Computed values

According to r2SCAN+SOC, GaAlC (F-43m) has a volume per atom of 13.7 Å³/atom. At the DFT-PBEsol level, Cr₃GeP (P-42₁m) shows a heat of formation of 0.07 eV/atom.